Calculations on SnMgO2 [P4/nmm] with rev-vdW-DF2 yield an enthalpy of formation of -1.96 eV per atom.
Calculations on Ca2Mn2Ga [C2/c] with PBE yield an enthalpy of formation of 0.12 eV per atom.